First-principles data

crystal	functional	shortest interfacial C–Ir bond, adsorbate C to surface Ir [Å]	longest intra-adsorbate C-C bond length [Å]	r(C–H) within the adsorbate [Å]
CHCCHC* on Ir(211)	rev-vdW-DF2	1.99	1.46	1.10